At the r2SCAN on r2SCAN+rVV10 geometries level, a C atom (in C2H5OSb; bonded to 2 H, O and C) of the adsorbed product of the step O-Sb(OEt)2* + H → O-Sb(OEt)* + EtOH (earlier: Sb(OEt)3 binds at O-H and loses OEt as EtOH) on SiO2(101) (α-cristobalite, single SiOH: 4.9 nm⁻²) (areal coverage of 0.61 per square nanometer) (remark: the product may have lower forms) shows a ground-state Bader charge of C of 0.60 e.
According to r2SCAN, Mg(Si)-As(Si) in 4H-SiC (4H structure, charge state -1, at the silicon site coordinated by 4 carbon atoms at 1.88 to 1.89 Å) has a net Bader charge of one carbon atom located 1.2 Å from the centre of the defect of -2.22 e, a q_Bader(C) averaged over 2 atoms 2.5 Å from the defect center of -2.26 e, a q_Bader(C) averaged over 2 atoms 2.6 Å from the defect center of -2.75 e, a q_Bader(Si) averaged over 2 atoms 2.7 Å from the defect center of 2.75 e, a net Bader charge of one carbon atom located 3.3 Å from the centre of the defect of -2.29 e and a net Bader charge of one silicon atom located 3.4 Å from the centre of the defect of 2.74 e.
At the r2SCAN on r2SCAN+rVV10 geometries level, a C atom (in a molecule with no bond to the surface; bonded to 3 H and C; one of 2 alike) of intact adsorbed Ru(EtCp)2 on bare MgO (100) substrate (areal coverage of 0.71 per square nanometer) shows a ground-state Bader charge of C of 0.03 e, a Bader atomic charge q(C) in the core-hole final state, hole charge counted of -1.10 e and an adsorbate's uptake of Bader electrons in response to core ionisation (overstates the charge transfer) of 0.08.
According to r2SCAN on r2SCAN+rVV10 geometries, a C atom (bonded to O and 2 C) of intact adsorbed acetylacetone (enol) on bare (010) face of beta-Ga2O3 (areal coverage of 0.73 per square nanometer) (remark: the surface is metastable, as it has a lower form; at best metastable, as a reacted form is lower; a bond of the surface opens) has a ground-state Bader charge of C of 0.78 e.
According to r2SCAN on r2SCAN+rVV10 geometries, a C atom (in C2H5Al; bonded to 2 H, C and Al) of the adsorbed product of the step O-H* + O-AlEt2* → (O)2AlEt* + C2H6 (earlier: AlEt3 monomer binds at O-H and loses Et as C2H6) on hydroxylated hexagonal La2O3(0001) surface at a coverage of 10.0 OH nm⁻² (areal coverage of 0.83 per square nanometer) (remark: one of several forms of this termination; the surface is metastable, as it has a lower form; the product may have lower forms) has a ground-state Bader charge of C of -0.60 e.
According to r2SCAN on r2SCAN+rVV10 geometries, a C atom (bonded to 3 H and C; one of 2 alike) of intact adsorbed acetylacetone (enol) on fluorinated monoclinic HfO2(001) with 7.6 × 10¹⁴ bridging F atoms/cm² (areal coverage of 0.95 per square nanometer) (remark: one of several forms of this termination; the surface is metastable, as it has a lower form) has a ground-state Bader charge of C of -0.01 e, a Bader atomic charge q(C) in the core-hole final state, hole charge counted of -1.12 e, an adsorbate's uptake of Bader electrons in response to core ionisation (overstates the charge transfer) of 0.08 and a peak-to-peak variation of the initial-state carbon 1s shift among like atoms of 0.20 eV.
According to r2SCAN on r2SCAN+rVV10 geometries, a C atom (bonded to O and 2 C; one of 3 alike) of intact adsorbed Ir(acac)3 on pristine iridium (111) substrate (areal coverage of 0.63 per square nanometer) has a ground-state Bader charge of C of 0.70 e and a peak-to-peak variation of the initial-state carbon 1s shift among like atoms of 0.38 eV.
According to r2SCAN on r2SCAN+rVV10 geometries, a C atom (in C2H5S; bonded to 3 H and C) of reacted EtSH (split into C2H5S (on Al) and H (on O)) on hydroxyl-terminated alpha-Al2O3(1-102) with 4.1 terminal and 4.1 bridging OH groups per square nanometer (areal coverage of 0.82 per square nanometer) (remark: other products may be lower) has a ground-state Bader charge of C of 0.11 e, a Bader atomic charge q(C) in the core-hole final state, hole charge counted of -1.11 e and an adsorbate's uptake of Bader electrons in response to core ionisation (overstates the charge transfer) of 0.12.
At the r2SCAN on r2SCAN+rVV10 geometries level, a C atom (bonded to 3 H and N; one of 4 alike) of intact adsorbed SiMe2(NMe2)2 on pristine copper (100) substrate (areal coverage of 0.99 per square nanometer) (remark: the hole is probably overscreened in this small cell) shows a Bader atomic charge q(C) in the core-hole final state, hole charge counted of -0.80 e and an adsorbate's uptake of Bader electrons in response to core ionisation (overstates the charge transfer) of 0.42.
According to r2SCAN on r2SCAN+rVV10 geometries, a C atom (bonded to 3 H and C) of intact adsorbed MeCHO on hydroxylated anatase TiO2(001) at a terminal OH coverage of 4.7 nm⁻² (areal coverage of 0.78 per square nanometer) (remark: the real surface's full reconstruction is left out; at best metastable, as a reacted form is lower) has a ground-state Bader charge of C of 0.04 e, a Bader atomic charge q(C) in the core-hole final state, hole charge counted of -1.17 e and an adsorbate's uptake of Bader electrons in response to core ionisation (overstates the charge transfer) of 0.12.
According to r2SCAN on r2SCAN+rVV10 geometries, a C atom (in C4H12NSi; bonded to 3 H and Si) of reacted SiMe2(NMe2)2 (split into C4H12NSi (on Ta) and C2H6N (on Ta)) on bare θ-TaN(0001), ending in Ta (areal coverage of 1.12 per square nanometer) (remark: the surface is metastable, as it has a lower form; other products may be lower) has a ground-state Bader charge of C of -0.65 e.